Computed values

Crystal  Space group  System  Functional  Remark  Result
HfSc<sub>2</sub>SiO<sub>7</sub>  Cm  neutral V<sub>O</sub> (site 5 of 5), 44-atom cell, chemical potentials of the pure elements  r²SCAN  -  formation energy 6.8 eV
Y2Pd2Si  C2/m  -  r²SCAN  -  density of states within about 0.4 eV of the Fermi level 0.588 states/eV per atom
SnHgAg<sub>2</sub>S<sub>3</sub>Se  Cm  Cl<sub>S</sub> (site 1 of 2), 1 out of 12  r²SCAN  -  substitution energy 0.1 eV
diantimony trisulfide  -  neutral V<sub>Sb</sub> (site 2 of 2) in a sheet, 30-atom simulation cell, S-rich chemical potentials  r²SCAN  -  formation energy 1.4 eV
MgTl2SiTe4  I-42m, tetragonal  -  PET-OMAD-S (machine-learned potential)  -  shear modulus (Hill average) 11.37 GPa; Young's modulus (Hill average) 29.21 GPa; elastic constant C11 33.69 GPa; elastic constant C12 12.88 GPa; elastic constant C13 16.05 GPa; elastic constant C33 51.60 GPa
ZnNiCe  P-62m  neutral Ni<sub>Ce</sub>, 27-atom cell, chemical potentials of the pure elements  HSE06  doubtful: it includes the strain energy of another functional's geometry  formation energy 2.7 eV
PdIrSr<sub>4</sub>(001)  C2/c  9.6 Å thick  r²SCAN  -  surface energy 0.5 J/m²
NiPdGe(10-10)  P-62m  21.5 Å thick  HSE06  -  theoretical band gap 0.0 eV
Hf<sub>2</sub>PbBaO<sub>6</sub>  Imm2  -  LDA  doubtful  mean electron effective mass 0.41 electron masses
CoRh<sub>2</sub>  P-3m1  -  PBEsol  -  net magnetic moment 0.6 μB per atom
ordered Sn<sub>0.375</sub>Si<sub>0.625</sub>  P3m1  Al<sub>Sn</sub> (next to 3 Si and 1 Sn), 16.7% Al substitution  PBEsol  -  density of states within about 0.4 eV of the Fermi level 0.203 states/eV per atom
GaSiP  Cm  -  PBEsol  -  volume 20 Å³ per atom